Calculated properties

crystal, space group, theory, elastic stiffness constant C11 [GPa], elastic stiffness constant C12 [GPa], elastic stiffness constant C13 [GPa], elastic stiffness constant C22 [GPa], elastic stiffness constant C23 [GPa], elastic stiffness constant C33 [GPa]
CuNiP2O7, C2, r²SCAN+U and HSE06, 183, 67.2, 92.4, 272, 139, 237